Computed values

| Formula | Space group | System | experiment | Theory | Formation energy per atom [eV/atom] |
|---|---|---|---|---|---|
| Cs12Ag2S5 | C2/m | - | - | PBE | -0.77 |
| C3 Nb4 Tl2 | P-3m1, no. 164 | - | - | r2SCAN | -0.42 |
| Ra3Dy4O9 | R-3c | no spin | - | r2SCAN | -3.44 |
| Ca1 O3 Pt1 | R-3, no. 148 | - | - | vdW-DF3-opt2 | -1.73 |
| In3S5 | C2 | - | - | r2SCAN | -0.64 |
| α-Bi2O3 | P21/c, no. 14 | - | formation enthalpy -574 kJ/mol (monoclinic, 298 K) | r2SCAN+rVV10 | -1.35 |
| tetragonal BiCoO3 | P4mm | - | - | r2SCAN+U | -1.27 |
| Cl4 Rb1 W1 | P4/mmm, no. 123 | - | - | r2SCAN+U+rVV10 | -1.33 |